Simulation summary

With r²SCAN+rVV10, we obtain for the GdFeO3-type bismuth manganite (001) surface (10.8 Å slab) a conduction band minimum below the vacuum level of 4.49 eV.
With optPBE-vdW, we obtain for the (11-20) surface of Cd5S3Te2 [R3m] (6.4 Å film) a conduction band minimum below the vacuum level of 4.27 eV.
Calculations on the cubic magnesium germanide (110) surface (11.2 Å slab) with LDA yield a conduction band minimum below the vacuum level of 3.99 eV.
With HSE12, we obtain for a 2D slab of InRhF6 [C2/m] (N = 2 layers) a conduction band minimum below the vacuum level of 4.74 eV.
Calculations on a sheet of MnCr2O8 [P-3] (2 layers) with rVV10 yield a conduction band minimum below the vacuum level of 7.37 eV.
With HSE06, we obtain for the Y3AsS2 (10-10) surface [P-3m1] (3.4 Å slab) (remark: doubtful: the k-points may have missed a band edge, or a crossing of bands) a conduction band minimum below the vacuum level of 3.94 eV.
Calculations on the (100) surface of MgGaNO [Pca21] (8.4 Å film) with LDA yield a conduction band minimum below the vacuum level of 3.72 eV.
Calculations on the Cu2HfSe2Te (110) surface [C2/m] (11.5 Å slab) with PBEsol yield a conduction band minimum below the vacuum level of 4.52 eV.
With r2SCAN, we obtain for the Si4C3Ge (110) surface [Pmc21] (8.6 Å slab) a conduction band minimum below the vacuum level of 4.18 eV.
Calculations on a film, in (110) orientation, of ordered Cd0.5Zn0.5S (~10 Å thick ({21-30} of the parent hexagonal lattice), outermost S replaced by O) with r2SCAN yield a conduction band minimum below the vacuum level of 3.92 eV.
Calculations on the Pb2CdS3 (100) surface [Imm2] (10.6 Å slab) with HISS yield a conduction band minimum below the vacuum level of 4.04 eV.
Calculations on the (110) surface of MgCdS2 [Pmc21] (14.1 Å film) with HSE06 yield a conduction band minimum below the vacuum level of 3.60 eV.
With HSE06, we obtain for the RbGaPH (11-20) surface [P3m1] (7.9 Å slab) a conduction band minimum below the vacuum level of 1.53 eV.
With PBEsol, we obtain for the NaLiZnTe2 (11-20) surface [P3m1] (6.6 Å slab) a conduction band minimum below the vacuum level of 3.15 eV.
Calculations on the ScAgTe2 (001) surface [P-421m] (13.7 Å slab) with r2SCAN yield a conduction band minimum below the vacuum level of 4.19 eV.
Calculations on a 2D slab of ordered BiSbSe1.5Te1.5 [P2/m] (N = 2 layers) with rVV10 yield a conduction band minimum below the vacuum level of 5.07 eV.